First-principles data

crystal	system	theory	remark	⁶⁹Ga A-tensor eigenvalue of least magnitude [MHz]	⁶⁹Ga A-tensor eigenvalue of intermediate magnitude [MHz]	gallium-69 hyperfine parameter along the principal axis of strongest coupling [MHz]
monoclinic gallia	defect pair of substitutional Hf on the Ga site and substitutional Li on the Ga site, charge +1, spin 1, on the Ga site with 4 O at a mean 1.84 Å and the Ga site with 6 O at a mean 2.00 Å, about C1 symmetry, nucleus: Ga with 6 O at 1.93 to 2.06 Å, 2.01 Å from the atom with the most spin	HSE06	the isotropic part lacks core polarization	-32.5	-32.9	-34.1
alpha-gallium mononitride	defect pair of substitutional Mn on the Ga site and substitutional S on the N site, charge +1, spin 2, about Cs symmetry, nucleus: Ga with 4 N at 1.93 to 1.96 Å, 3.28 Å from the atom with the most spin, mean of 2 alike	HSE06	the isotropic part lacks core polarization	15.7	16.3	19.3